Compound	Symmetry	Method	Average volume per atom [Å³/atom]
tetragonal Nb2Mn	I4/mmm	DFT-r2SCAN	15.6
monoclinic Sn4As2Se	C2/m	r²SCAN+rVV10	25.6
triclinic Zn3Sn3P4	P-1	r²SCAN+rVV10	23.4
trigonal La12Cu5AlSi3S28	P3	rev-vdW-DF2	21.9
tetragonal Ba4P2S	I-42d	r²SCAN+rVV10	32.4
tetragonal ScRuSn2	P4/nmm	DFT-r2SCAN	20.9
hexagonal Ti2Mn3Si	P63/mmc	DFT-PBEsol	12.4
trigonal GeTc2O6	P-31m	DFT-HSE06	9.9
monoclinic Zn3TeSe2O4	P21	r²SCAN+rVV10	17.0
triclinic BaLaNbO5	P1	DFT-r2SCAN	14.8
rhombohedral ZrVZn	R3m	DFT-r2SCAN	16.9
triclinic La2SiN2S2	P-1	r²SCAN+rVV10	19.7